First-principles data

Within GGA-PBE, ordered ZnS0.5Se0.5 (P3m1) is found to have an electron effective mass of 0.14 m_e.
Within HSE06@PBE, AsSe3Tl3 (R3m) (P = 2 GPa) is found to have a computed smallest valence-to-conduction band gap at the same k-point of 0.783 eV. Experiment gives AsSe3Tl3 (R3m) at ambient pressure a band gap of 1.3 eV.
AsBeLi (P4/nmm) ((110)-plane biaxial strain: +1.5%) was studied in PBEsol+D3(BJ), where its strain-induced change in total energy equals 1.735 meV per atom and its direction-averaged in-plane stress σip (positive for tension) equals 1.321 GPa.
Within GGA-PBE, BC8 Si ((001)-plane biaxial strain: +1%) is found to have a min. optical phonon freq. at Γ (imag. as negative) of 154.5 cm-1.
TiVO4 (I-4m2) (at 12 GPa) was studied in GGA-PBE, where its volume equals 10.5 Å³/atom.
Sr2HfSnO6 (Fm-3m) (at 2 GPa) was studied in PBE0@PBE, where its computed bandgap energy equals 6.36 eV.
BiS2 (C2/m) was studied in PBE+D3(BJ), where its computed smallest valence-to-conduction band gap at the same k-point equals 1.223 eV.
Within r²SCAN, BaNbO6SrZr (Pmmm) is found to have a formation energy from the elements of -3.37 eV/atom.
Within GGA-PBEsol, W2GeSi3 (Amm2) (-0.75% biaxial strain in the (001) plane) is found to have a distance from Si to its farthest first-shell neighbor of 2.707 Å and a strain perpendicular to the (001) plane of 0.305 %.
Within PBE+D3(BJ), AgLi3 (Fm-3m) ((001)-plane biaxial strain: +2.4%) is found to have a volume of 15.3 Å³/atom.
alpha-Zr (P63/mmc) (+2% [11-20] uniaxial strain, lateral dimensions fixed) was studied in GGA-PBE, where its average nearest-neighbor distance ⟨dNN⟩ equals 3.196 Å, its shortest Zr–X distance (X in the first shell) equals 3.196 Å and its distance from Zr to its farthest first-shell neighbor equals 3.298 Å.
AlCoMnTa (F-43m) was studied in DFT-LDA, where its min. optical phonon freq. at Γ (imag. as negative) equals 205.6 cm-1.